Pt8(SO4)7(SeO4) in C2, #5, (22-1) facet; r2SCAN (remark: perhaps lowered by a distortion); surface formation energy: 0.53 J/m^2